According to r2SCAN, monoclinic InHgK3TeS3 (P2_1/c) has a net moment of 0.00 μB per atom.

According to r2SCANh, monoclinic V7Ta8PaO40 (Cm) has a volume of 16.2 Å³ per atom.

At the r2SCAN+rVV10 level, trigonal Zn2Cd2PSe2Br (P-3m1) shows an energy of formation of -0.54 eV per atom.

According to r2SCAN, tetragonal Ta4Ba3O12 (P4/mmm) has an energy of formation of -3.21 eV per atom.